DFT results

We ran vdW-DF2 on C6H2F4 in P21/c and found that its formation enthalpy is -0.62 eV/atom.
We ran G0W0@r²SCAN on ScAlCO in P63mc and found that its minimum vertical band gap from one-shot GW with spin-orbit coupling is 3.76 eV and its computed ΔE_g (direct minus fundamental, SOC-corrected G0W0) is 1.19 eV.
We ran r2SCAN on the (001) face of Y2Si3O3N4 melilite and found that its γ_surf is 1.88 J/m2.
When SrTiN2 in P4/nmm is calculated with r2SCAN, the magnetic moment per atom is 0.00 μB/atom.
We ran HSE06 on Tl3SiTe3 in P-1 and found that its HSE06 Fermi surface complexity factor for electrons is 2.5, its smallest principal electron effective mass (HSE06) is 0.51 m_e, its HSE06 electron effective mass along the heaviest direction is 0.98 m_e, its min[E_CB2(k) − E_CB1(k)] for k near the CBM (HSE06) is 0.05 eV, its assured n-type complexity factor calculated with the HSE06 hybrid functional is 0.9 and its assured DOS mass m_d* for electrons from HSE06 is 0.47 m_e.
We ran r2SCAN on Ho2Ir2Si in C2/c and found that its electron-phonon resistivity at 300 K is 99.7 μΩ cm.
When Nd2Hg5 in Ibam is calculated with r2SCAN, the imaginary part of the interband dielectric function averaged over 800–2500 nm is 45.5, the mean absorption cross section per unit volume of a small sphere in water at wavelengths from 700 to 1350 nm is 4.6 μm² per μm³ and the mean absorption cross section per unit volume of a small sphere in water at wavelengths from 400 to 700 nm is 15.4 μm² per μm³.
When the (112) face of CaRhAl in Pnma is calculated with r2SCAN, the WF is 3.44 eV.
We ran HSE06 on Al2Ge2O7 in C2/c (remark: without LO-TO splitting) and found that its ω_max(Γ) is 992 cm⁻¹.
We ran r2SCAN on the (10-2) surface of Ti3VMo in P21/m and found that its γ_surf is 2.21 J/m2.
When alpha-Ge3N4 is calculated with Boltzmann equation in r²SCAN, the ratio of coherence conductivity κ_c to total lattice thermal conductivity κ_L at 300 K (BTE with the r2SCAN functional) is 1.00 %, the κ_L,max/κ_L,min at 300 K (r2SCAN, BTE) is 1.53, the κ_lat along the lowest-conductivity axis (T = 300 K, r²SCAN) is 38.68 W/m-K, the r2SCAN Boltzmann-equation mean phonon linewidth relative to frequency at 300 K is 0.20 % and the average lattice thermal conductivity at 300 K from the Boltzmann transport equation with r2SCAN is 45.50 W/m-K.
We ran r²SCAN+rVV10 on BeSiP2 in I-42d and found that its ρ_calc is 2.48 g/cc, its signed distance to the hull of all other phases (positive above) is -153 meV per atom and its atomisation energy per atom is 4.40 eV/atom.
When InMoO4 in Cmmm is calculated with Boltzmann equation in r²SCAN+U, the off-diagonal share of the phonon thermal conductivity at 300 K in an r2SCAN+U BTE calculation is 2.38 % and the mean relative phonon linewidth at 300 K (BTE, r2SCAN+U) is 2.34 %.
We ran r²SCAN+U on orthorhombic BiCrO3 and found that its G is 88 GPa and its Young's modulus is 228 GPa.
We ran r2SCAN on UTiNb2O10 in Fddd and found that its κ_lat along the a axis at 300 K from the phonon Boltzmann equation in r2SCAN is 3.18 W/m-K, its lattice contribution to the thermal conductivity along b at 300 K (Boltzmann transport, r2SCAN meta-GGA) is 2.87 W/m-K, its c-axis lattice thermal conductivity at 300 K from the Boltzmann transport equation with r2SCAN is 2.09 W/m-K, its mean free path above which phonons carry half of the heat at 300 K (Boltzmann transport, r²SCAN) is 5.9 nm, its Tr(κ_L)/3 of the isotopically pure material at 300 K (BTE, r2SCAN functional) is 2.72 W/m-K and its relative weight of four-phonon processes in the scattering of heat-conducting phonons at 300 K (r2SCAN Boltzmann transport) is 11.0 %.
When CuP2 in P21/c is calculated with an optimally tuned hybrid (PBE-based, with a spin-orbit correction), the offset of the lowest direct gap above the band gap, calculated with the optimally tuned hybrid is 0.02 eV.